According to rSCAN, a 2D sheet of Al3In2GaTe3Se3 (remark: doubtful: it includes the strain energy of another functional's geometry) has a ΔE_mix vs. isostructural 2D In5GaTe3Se3 and 2D Al5GaTe3Se3 of -15.14 meV atom⁻¹.